{"compound": "a free-standing (001) film of 6 cation layers cut from antipolar orthorhombic (Pbca) ZrO2", "system": "indexed on a 10.1 × 5.3 × 5.1 Å cell, bare, doped with 2 Y for Zr and 1 O vacancy per 53 Å² cell, dopants in the second cation layer", "method": "r2SCAN+rVV10", "remark": "this method missed its lab check; the doped film is only metastable with the dopants in the middle; includes a rearrangement of a face with the dopants in the middle", "segregation energy relative to the middle of the film (negative = favorable) [eV per Y]": -0.505}
{"compound": "free-standing GeO₂ in the rutile structure (P42/mnm, (110) slab, thickness = 6 cation layers)", "system": "2×1 cell, bare, doped with 2 Y for Ge and 1 O vacancy per 36 Å² cell, dopants in the second cation layer", "method": "PBEsol on r2SCAN+rVV10 geometries", "remark": "the same calculation in r2SCAN+rVV10 missed its lab check", "segregation energy relative to the middle of the film (negative = favorable) [eV per Y]": -0.076}